First-principles data

crystal	space group	system	method	remark	conduction band minimum below the vacuum level [eV]	experimental value
ordered Hf0.5Zr0.5O2(010) slab	Pmmn	7.1 Å film	PBE0@PBE	-	1.13	-
Al3PAsSb	Cm	(010) surface, 8.2 Å film	r²SCAN	-	4.26	-
ordered Ga0.5Al0.5P0.5Sb0.5(11-20) slab	R3m	4.1 Å film	PBE+D3	-	3.68	-
ordered PbTe0.5S0.5(11-20) slab	R-3m	6.5 Å film	HSE06	-	4.36	-
NbSiC2(11-20) slab	P3m1	4.8 Å film	r²SCAN	-	4.30	-
GeSb2Se2Te2	R3m	atomically thin sheet, 1 layer	LDA	doubtful	4.31	-
CdI2-type stannic selenide	-	atomically thin sheet, 3 layers	PBE+D3(BJ)	-	5.24	SnSe2 (P-3m1): electron affinity = 5.18 eV (n-type)
BAlP2(11-20) slab	R3m	5.3 Å film	PBE	-	3.96	-